{"formula": "L12 Al3Sc Σ5 (210)[001] symmetric tilt boundary with Ni replacing Al", "case": "0.89 solute atoms per nm²", "xc": "PBEsol", "remark": "not checked against measurements", "segregation energy at the most favourable site relative to the corresponding bulk Al3Sc site, negative if bound [eV]": -0.91}